{"formula": "EuCd₂P₂", "sg": "P3̄m1", "xc": "r²SCAN", "relative area of the {0001} form in the equilibrium morphology [%]": 18}